formula & symmetry & case & theory & remark & result \\
\hline
gaseous Ag(allyl) & - & name: (allyl)silver & G0W0@ωB97X-D3(BJ)//ωB97X-D3(BJ) & not checked against measurements & binding energy of the occupied level numbered 1 from the HOMO, degenerate sets counted once 7.5 eV; binding energy of the occupied level numbered 2 from the HOMO, degenerate sets counted once 10.3 eV; binding energy of the occupied level numbered 3 from the HOMO, degenerate sets counted once 11.6 eV; binding energy of the occupied level numbered 4 from the HOMO, degenerate sets counted once 11.7 eV; binding energy of the occupied level numbered 5 from the HOMO, degenerate sets counted once 12.1 eV; binding energy of the occupied level numbered 6 from the HOMO, degenerate sets counted once 12.3 eV \\
amorphous In-Ga-Zn-O (In:Ga:Zn = 2:1:3) & - & Ga atom (neighbours O at 1.81, 1.88, 2.14 and 2.14 Å; H at 1.65 Å; nearest metal Zn at 2.94 Å; 1.65 Å from the defect) at an O vacancy holding one H (charge +1; as H on metal; the missing O was bonded to 2 In, 1 Ga and 1 Zn; nearest metals Ga at 1.7 Å, In at 2.2 Å, In at 2.5 Å, Zn at 2.5 Å and Ga at 3.2 Å) & HSE06 ΔSCF on r2SCAN geometries & not checked against measurements; a learned potential made the glass; without the cell's charged background, about 0.2 eV higher per unit of positive charge & Ga 2p BE shift vs. mean Ga BE of the defect-free film 0.20 eV \\
Al(Me-amd)Cl adsorbed on Al-terminated Ni2Al3(10-11) & - & Me-amd: N,N'-dimethylacetamidinate & rev-vdW-DF2 & this method missed its lab check & E_f [Al(s)/CH4(g)/NH3(g)/HCl(g)/H2(g) references] -0.06 eV \\
wurtzite gallium nitride & - & substitutional Rh impurity at the Ga site (RhGa), charge -1, spin 3/2, about C3v symmetry, nucleus: Ga with 4 N at 1.90 to 1.97 Å, 3.19 Å from the atom with the most spin, mean of 3 alike & HSE06 hybrid DFT & the isotropic part lacks core polarization & isotropic hf interaction constant a of ⁶⁹Ga 3.53 MHz; b(⁶⁹Ga) (axial hf term, A∥ = a + 2b) -0.67 MHz \\
am-Ga2O3 & - & O atom (bonded to 3 Ga at 1.84 to 1.98 Å) (the lower in coupling of 2 such), quenched structure 5, no defects & r2SCAN meta-GGA & such values missed their lab check; a learned potential made the glass & electric quadrupole coupling constant C_Q of the O-17 nucleus 4.77 MHz; quadrupole asymmetry parameter η 0.67 \\
Ga3AlP4 & P-43m & Ti on Al's site, an ordered alloy & r2SCAN meta-GGA & - & closest titanium–phosphorus distance, charge state 0 2.43 Å; Ti displacement from the ideal lattice site, charge state 0 0.01 Å; closest titanium–phosphorus distance, charge state -1 2.44 Å; Ti displacement from the ideal lattice site, charge state -1 0.00 Å \\
nitrided SiO2 film on the polar 4H-SiC surfaces & - & O atom (bonded to 2 Si at 1.59 to 1.70 Å with an angle of 134°; 1.8 Å from the defect's centre; 2.1 Å into the amorphous SiO2 from the interface at the C face (000-1) of 4H-SiC) at an O vacancy (charge +2; 1.5 Å into the amorphous SiO2 from the interface at the C face (000-1) of 4H-SiC) in a stack & r2SCAN ΔSCF on HSE06 geometries & atoms' shifts narrowly missed their lab check; one small model of the interface; a final state kept from drawing electrons into an empty level & O 1s core-level shift (CLS) referenced to the same atom in the defect-free cell 2.09 eV \\
zinc-blende AlAs & F-43m & vacancy of As next to interstitial H, charge +2, C3v symmetry & HSE06 at r2SCAN's lattice & - & d(H–Al) at the defect (64-atom host supercell, 1 k-point) 1.659 Å \\
Si(100)-(2×1) slab with one NH2 at the same end of every dimer in a row and one H at the opposite end & - & reacted NF3 (split into N (on Si) and 3 × F (on Si)), adsorbed at an areal density of 0.85/nm² & r2SCAN on r2SCAN+rVV10 geometries & other products may be lower & ΔVL on adsorption with respect to the adsorbate-free substrate 0.30 eV \\
4H-silicon carbide & P63mc & substitutional Ga impurity at the C site (GaC), polytype 4H, C h-site, defect charge +1, spin 2S = 2 & r2SCAN + T-matrix & not checked against measurements; the defect's scattering is probably a little low; a charged defect's resonance can depend on the cell's size; leaves out scattering by the defect's spin or reorientation & lowest resonant phonon-scattering frequency, sharp or broad, from the scattering phase shifts 4.2 THz \\
wurtzite aluminum nitride & P63mc & Zn–Zn defect pair (ZnAl–ZnAl), ground-state configuration in each charge state & HSE06 hybrid DFT & the spin is unsure; not checked against measurements & formation energy change ΔE_form at the VBM for defect charge +1 and a -1.5% hydrostatic change in cell volume 160 meV; formation energy change ΔE_form at the VBM for defect charge +1 and a +1.5% hydrostatic change in cell volume -162 meV; change in defect formation energy at -2% biaxial strain in the (001) plane for charge state +1, with the Fermi level at the VBM 272 meV; change in defect formation energy at +2% biaxial strain in the (001) plane for charge state +1, with the Fermi level at the VBM -279 meV; ΔE_form (-1% strain, uniaxial stress ∥ [100], q = +1, EF at VBM, most stable orientation) -13 meV; ΔE_form (+1% strain, uniaxial stress ∥ [100], q = +1, EF at VBM, most stable orientation) -77 meV \\
cubic scandia & Ia-3 & F–F defect pair (FO–FO), charge 0, atom: F with 4 Sc at 2.06 to 2.66 Å, 1 F at 2.35 Å and 2 O at 2.59 to 2.66 Å, part of the defect & r2SCAN ΔSCF & such values missed their lab check, which had only other elements & F 1s XPS chemical shift vs. F on the O site (q = +1) -0.76 eV; F 1s BE shift due to initial-state effects, relative to the F-on-O defect at q = +1 -0.77 eV; final-state component of the F 1s CLS (vs. F_O with q = +1) 0.01 eV \\
oxygen in-diffusion at Ru(0001) & - & θ_O = 15.7 nm⁻² (9 atoms/cell), least-bound atom, IS: lowest subsurface minimum at depth ≤ 2.15 Å, FS: lowest minimum at depth 2.15–4.3 Å, rest of the adlayer still adsorbed & r2SCAN+rVV10 + harmonic transition-state theory on rescaled rev-vdW-DF2 geometries and vibrations & not checked against measurements & log10 of the rate coefficient in 1/s at 200 °C -5.5; log10 of the rate coefficient in 1/s at 300 °C -2.2; log10 of the rate coefficient in 1/s at 400 °C 0.1 \\
bilayer of GaSe-type GaInS2 (S-In-Ga-S from the bottom) on SnSe2 in AbC BccB stacking & - & stacking notation starts at the bottom, capitals mark anions, common in-plane lattice imposed on the layers & HSE06-D3(BJ) on r2SCAN+rVV10 geometries & not checked against measurements & electrostatic potential step Δφ across the slab (vacuum above minus below) 344.1 mV \\
an extra Rh atom in amorphous SiO2 of low density & - & charge +2, mean over cells' lowest sites & r2SCAN meta-GGA & this method missed its lab check; the glass is a bond-switching model & first-neighbour distance of the Rh atom 2.05 Å \\
Pt migration in bulk Cu & - & - & RPBE & the same calculation in r2SCAN missed its lab check & relative energy of substitutional Pt, referenced to the most stable Pt state there 0.00 eV; relative energy of the substitutional Pt–vacancy pair on Cu sites, referenced to the most stable Pt state there 0.96 eV \\
Si3N4 on the polar faces of Al0.25Ga0.75N & - & N vacancy (charge 0; spin moment 1 μB; 5.8 Å into the Al0.25Ga0.75N from the interface at the N face (000-1) of Al0.25Ga0.75N; nearest its centre are Al at 1.8 Å, Ga at 1.8 Å and Ga at 1.9 Å) in a stack & PBEsol on HSE06 geometries & atoms' shifts narrowly missed their lab check; one small model of the interface & defect-induced initial-state Al 2p core-level shift for one atom 1.8 Å from the defect center 0.50 eV; defect-induced initial-state Ga 2p core-level shift for one atom 1.8 Å from the defect center -0.08 eV; defect-induced initial-state Ga 2p core-level shift for one atom 1.9 Å from the defect center -0.11 eV; defect-induced initial-state Al 2p core-level shift for one atom 2.5 Å from the defect center 0.27 eV; initial-state defect-induced N 1s BE shift (mean of 2 atoms, 3.1 Å from the defect's centre, 3rd highest of 3 sorts there) -0.03 eV; defect-induced initial-state N 1s binding-energy shift for one atom 3.1 Å from the defect center (2nd highest value among 3 site types at that distance) 0.01 eV \\
Si3N4(0001) (β phase, NH2: 6.0 nm⁻², NH: 6.0 nm⁻²) & - & surface N atom (bonded to H and Si, and to Sb of the adsorbate; accepting an H bond from N, donating an H bond to N; level with the adsorbate-free surface's top heavy atom) beside the adsorbed product of the step N-H* + Sb(OEt)3 → N-Sb(OEt)2* + EtOH, adsorbed at an areal density of 0.67/nm² & HSE06 ΔSCF on r2SCAN+rVV10 geometries & its lab check passed, but had no case like this; the product may have lower forms; less sure, as electrons probably drifted into a level that the hole pulls down & N 1s binding energy (referenced to the vacuum level of the adsorbate-free surface, calibrated to one measured line) 401.27 eV; ΔBE(N 1s) vs. the substrate peak 0.84 eV \\
otherwise clean GaN(10-10) surface with a lone Si atom in the nearest same-kind top site that isn't bonded to the site & - & reaction H* + H* → H2(g) (recombinative desorption) at two bonded surface atoms (Ga-H and N-H), lateral cell area of 1.32 nm² & rev-vdW-DF2//r2SCAN+rVV10 & r2SCAN+rVV10 missed its lab check on barriers & forward activation energy 2.39 eV; reverse reaction barrier relative to the adsorbed product state 0.76 eV \\
amorphous In-Ga-Zn-O (In:Ga:Zn = 1:3:6) & - & O atom (bonded to 1 Ga and 2 Zn; 2.90 Å from the defect) at an O vacancy (charge 0; the missing O was bonded to 1 Ga and 3 Zn; nearest metals Zn at 1.4 Å, Ga at 1.6 Å, Zn at 2.4 Å, Zn at 2.6 Å and Zn at 3.3 Å) & r2SCAN meta-GGA & not checked against measurements; a learned potential made the glass; includes a lasting rearrangement of the glass; with the core hole its sign may differ & initial-state chemical shift of the O 1s binding energy from its mean in the defect-free film -0.52 eV; O 1s binding energy shift in the initial-state approximation, relative to the same atom without the defect -0.26 eV \\
Ga_Si near the SiO2/Al0.25Ga0.75N heterointerface on the polar faces & - & 2.3 Å deep in a-SiO2 beyond interface no. 1 (metal-polar Al0.25Ga0.75N(0001)), site bound to 4 O & HSE06 hybrid DFT & one site in one model; includes a wider rearrangement of the stack; involves a charge at which the stack's own anions bond to each other; not converged with the cell's size; this method missed its lab check & effective electron correlation energy, U_eff, of the defect in charge state 0 -0.40 eV \\
aqueous cleavage of the Si-O bond of Si(OSiH3)2(O⁻)-OSiH3 (a cluster model of SiO2 in an alkali) by water (helped by H3PO4) & - & 1 M etchant, 3 more waters treated explicitly, associative channel & LC-ωPBE-D3(BJ)/SMD//B3LYP-D4 & this method missed its lab check & Gibbs free energy of the product complex relative to the separated reactants at 25 °C -38.3 kJ/mol \\
α-aluminum oxide & R-3c & substitutional Pt impurity at the Al site (PtAl), total magnetization (μB): 1 for q = -2, 0 for q = -3 & r2SCAN meta-GGA & one charge is never the lowest (negative U); such energies were too low in their lab check & vertical photoluminescence energy for electron capture at charge -2 0.31 eV; vertical photoionisation energy for electron release from charge state -3 3.43 eV; vertical PL energy, valence band hole captured by the defect at q = -3 3.72 eV; vertical excitation energy from the VBM to the defect level, initial charge state -2 6.84 eV \\
reaction HI* → H* + I* on Rh(111) precovered with 1.9 (Cp) per nm² & - & lateral cell area: 1.57 nm² & rev-vdW-DF2 & the saddle is mainly another motion than the bond's breaking & breaking I-H bond distance at the TS 1.67 Å; imaginary frequency of the transition state (magnitude, rigid slab) 118 1/cm; net adsorbate charge at the transition state from Bader analysis 0.12 e; ZPE correction to the forward barrier -0.01 eV \\